{"compound": "SeF6", "space_group": "R-3", "system": "(02-21) surface", "method": "r2SCAN+rVV10", "specific surface energy [J/m^2]": 0.12}
{"compound": "Al1 Ni4", "space_group": "I4/m", "method": "r2SCAN meta-GGA", "largest atom-resolved magnetic moment [μB]": 0.43, "saturation magnetization [T]": 0.33, "absolute DOS spin polarization at EF [%]": 53, "energy change from FM to the most stable non-FM ordering [meV per magnetic atom]": 11}